Ru₂Ba₃O₉ (R3̄c); DFT (r2SCAN); V/N: 14.4 Å³/atom
Cu₂Se₃ (Pnma); r²SCAN+rVV10; formation enthalpy: -0.07 eV/atom
VCuNaF₇ (C2/c); hybrid DFT (HSE06); net magnetization: 0.00 μB/atom
Co3O2F4 (P42/mnm), (210) surface; DFT (r2SCAN) (remark: may be polar); surface energy σ: 0.89 J m-2
RuMnLaO₆ (P312); r²SCAN+rVV10; modulus of rigidity (G): 54 GPa; elastic modulus (E): 146 GPa
MgCaTe₂ (101̄4) (R3̄m); r²SCAN+rVV10; ionization potential (IP): 4.98 eV
AlInZn₂SeS₄ (101̄1) (R3m); r²SCAN+rVV10; surface energy σ: 0.53 J m-2
BiAl₂As (I4̄2d); r²SCAN+rVV10; modulus of rigidity (G): 34 GPa; elastic modulus (E): 86 GPa
AuAl5Si4 (P-4m2); DFT (r2SCAN); net magnetization: 0.00 μB/atom
CrZrMg₂C₂N₂ (P6₃/mmc), double counting: fixed, bands: r2scan, kelvin: 600; r²SCAN+DMFT at 600 K with a fixed double counting; magnetic-ion share of the DMFT DOS at the gap edge where that share is smaller (0 if gapless or if a wide band sets the gap): 0.00 %
NbNi₄ZnO₈ (R3m); r²SCAN+U; density: 5.78 g cm⁻³; E_hull (compound itself excluded from the hull): 74 meV atom⁻¹; DOS at the Fermi level: 0.30 per eV per atom
CuMoSi₂ (P4/nmm); DFT (r2SCAN); formation enthalpy: -0.31 eV/atom